Computed values

tetragonal scheelite BiVO4 (I41/a), +3% biaxial strain in the (110) plane by HISS => theoretical band gap E<sub>g</sub> 4.1 eV
cubic intermetallic CrMn<sub>2</sub>Ru (Fm-3m), using the CrMn<sub>2</sub>Ni cell parameters by PBEsol+DMFT (remark: doubtful: a control may not isolate what it is meant to, or may not be quite as described) => largest persistent d-electron local moment in the paramagnet 2.783 μ_B, maximum instantaneous local moment of a d shell 3.186 μ_B
monoclinic Mg3 S2 Se1 Te3 Zn3 (Cm) by PBEsol => average high-frequency dielectric constant 6.411, direction-averaged n(0) 2.532
Ti2PdN (R3m) by BLYP => E<sub>f</sub> -1.1 eV atom⁻¹
tetragonal cobalt hafnium silicide Co<sub>2</sub>HfSi<sub>2</sub> (I4/mmm), -1% (110) biaxial strain by HSE06 => V/N 13 Å³ per atom
FeCu4S4 (I-42m) by PBEsol (remark: without LO-TO splitting) => top zone-centre optical mode 376 1/cm
rhombohedral ordered In<sub>0.25</sub>Ga<sub>0.75</sub>N (R3m) by PBEsol0 => lowest zone-centre optic mode frequency (negative when imaginary) 78.85 1/cm
RbLiZnO2 (P3m1), on the lattice of KLiZnO2 by DD-r2SCANH => theoretical band gap E<sub>g</sub> 4.9 eV
tetragonal Lu1 Mg1 N1 O1 (P4/mmm) by r2SCAN => lowest zone-centre optic mode frequency (negative when imaginary) 111.0 1/cm
hexagonal intermetallic PtCu (P6<sub>3</sub>/mmc) by PBEsol => V/N 13 Å³ per atom
trigonal S5 Se1 Sn3 (P3m1) by PET-MAD-S 1.6+D3(BJ) (machine-learned potential) (remark: without LO-TO splitting) => top zone-centre optical mode 366 1/cm
trigonal Al3 As2 Sb1 (P3m1) by PET-OMat-S+D3(BJ) (machine-learned potential) => elastic tensor component C<sub>44</sub> 30.75 GPa, VRH Poisson's ratio 0.273, empirically estimated Vickers hardness 5.281 GPa, polycrystalline longitudinal sound velocity 5.334 km s⁻¹, aggregate shear-wave velocity V<sub>S</sub> 2.982 km s⁻¹, elastic-constant Debye temperature T<sub>D</sub> 338.9 K
cubic rubidium rhodium hydride Rb<sub>3</sub>RhH<sub>6</sub> (Fm-3m), uniaxial [110] strain of -1.6% by PBEsol => V/N 16 Å³ per atom
hexagonal Mn<sub>3</sub>Ge by WC => density of states N(E) averaged over approximately E<sub>F</sub> ± 0.2 eV 1.466 states/eV per atom, spin polarization near E<sub>F</sub> -8.28 %, highest spin moment of any atom 2.611 μ_B [lab value: ordered moment = 2 μB (hexagonal, for Mn, neutron diffraction)]
WVTiC3 (P-6) by PET-OMat-S (machine-learned potential) => compression modulus 290 GPa
Cr3Si (Pm-3n), -3.6% biaxial strain in the (110) plane by rSCAN => density of states N(E) averaged over approximately E<sub>F</sub> ± 0.2 eV 0.624 states/eV per atom